Computed values

SevenNet-l3i5 (machine-learned potential) run on monoclinic GaInO3(001), 17.7 Å film finished: surface energy σ = 1.2 J/m²
PBEsol run on Al3Cu(111) in Pm-3m, 11.4 Å film (remark: doubtful: it includes the strain energy of another functional's geometry) finished: surface energy σ = 0.9 J/m²
PBE run on wurtzite zinc selenide(11-20) in P6_3mc, 4.0 Å film finished: surface energy σ = 0.2 J/m²; vs experiment: ZnSe (F-43m): surface energy 0.6 J/m² ((110) face, fracture energy, fracture experiments)
r2SCAN run on BCT-zinc oxide(110), 9.8 Å film finished: surface energy σ = 1.1 J/m²
SevenNet-0 (machine-learned potential) run on Zn3Be3S4Se2(010) in Cm, 5.6 Å film finished: surface energy σ = 0.4 J/m²
PBEsol run on Nb2Ti3N5(001) in Immm, 7.6 Å film finished: surface energy σ = 2.8 J/m²
PBE run on Ga3AlP3As in Cm, (010) surface, 9.8 Å film finished: surface energy σ = 0.7 J/m²
Stillinger-Weber (force field) run on Zn3S2Se(100) in Imm2, 7.6 Å film finished: surface energy σ = 1.1 J/m²
PBE run on titanium nitride(001), 12.6 Å film (remark: doubtful: it includes the strain energy of another functional's geometry) finished: surface energy σ = 1.1 J/m²
PET-MAD-S 1.6 (machine-learned potential) run on Al3Zn2(010) in Immm, 7.1 Å film finished: surface energy σ = 1.0 J/m²
PBE run on TiAlAs in Fdd2, (010) surface, 11.1 Å film finished: surface energy σ = 1.5 J/m²
MACE-MPA-0 (machine-learned potential) run on orthorhombic iron diselenide(100), 21.2 Å film finished: surface energy σ = 1.2 J/m²
LDA run on MoTiN(110) in Imma, 4.5 Å film (remark: doubtful: it includes the strain energy of another functional's geometry) finished: surface energy σ = 3.3 J/m²
PBE run on TiB in Pnma, (001) surface, 6.8 Å film (remark: doubtful: it includes the strain energy of another functional's geometry) finished: surface energy σ = 3.1 J/m²
PBEsol run on CoRh(10-10) in P6_3/mmc, 6.8 Å film finished: surface energy σ = 2.4 J/m²
PET-OMAD-S (machine-learned potential) run on Si5C(11-20) in P3m1, 7.2 Å film finished: surface energy σ = 1.0 J/m²
PW91 run on Cu3Au-type ZnPt3(111), 6.7 Å film (remark: doubtful: it includes the strain energy of another functional's geometry) finished: surface energy σ = 1.3 J/m²
MACE-MPA-0 (machine-learned potential) run on Al4Ni3Pt(100) in Cmmm, 14.6 Å film finished: surface energy σ = 1.9 J/m²
PBE run on FeCuOSe(11-20) in P3m1, 7.0 Å film (remark: not the ground state) finished: surface energy σ = 0.0 J/m²
LDA run on niccolite (nickel arsenide), (11-20)-oriented surface, 5.5 Å film (remark: doubtful: it includes the strain energy of another functional's geometry) finished: surface energy σ = 1.5 J/m²
PET-OMat-S (machine-learned potential) run on NbGeSb(100) in P4/nmm, 5.5 Å film finished: surface energy σ = 1.4 J/m²
CHGNet 0.3.0 (machine-learned potential) run on ordered Hf0.5Zr0.5O2(100) in Cmmm, 10.2 Å film finished: surface energy σ = 1.0 J/m²
revPBE run on Ag2Au(0001) in P-3m1, 21.7 Å film finished: surface energy σ = 0.8 J/m²
PET-OMAD-S+D3(BJ) (machine-learned potential) run on ordered Ge0.5Si0.5O2(100) in P2_1, 13.2 Å film finished: surface energy σ = 1.5 J/m²
r2SCAN run on Ti2CN(11-20) in R-3m, 9.0 Å film finished: surface energy σ = 3.4 J/m²
PBEsol run on VAlC2(10-10) in P6_3mc, 8.6 Å film finished: surface energy σ = 1.8 J/m²
PET-MAD-S 1.6 (machine-learned potential) run on ordered Sc0.5In0.5N(010) in Pmmn, 6.9 Å film finished: surface energy σ = 1.1 J/m²
MEAM (force field) run on L10 CoPt in P4/mmm, (110) surface, 3.8 Å film finished: surface energy σ = 2.3 J/m²
r2SCAN run on CoMoTi(010) in Ima2, 8.8 Å film (remark: doubtful: it includes the strain energy of another functional's geometry) finished: surface energy σ = 2.8 J/m²
PBE run on MnNi2Ge2 in Cmcm, (001) surface, 14.9 Å film finished: surface energy σ = 0.9 J/m²
EAM (force field) run on FeMo2(001) in Fmmm, 19.3 Å film finished: surface energy σ = 2.4 J/m²
PET-OMat-S (machine-learned potential) run on Pb3Sn2Si3(11-20) in P3m1, 6.6 Å film finished: surface energy σ = 0.1 J/m²